Simulation summary

- InP (P63mc), on the lattice of InAs: PBE mean distance to the nearest neighbour 2.672 Å, mean distance from the P site to its 4 nearest neighbours 2.675 Å
- YScTa2O8 (#5), cell parameters taken from YLuTa2O8: PBE mean distance to the nearest neighbour 1.975 Å, mean distance from the Sc site to its 8 nearest neighbours 2.320 Å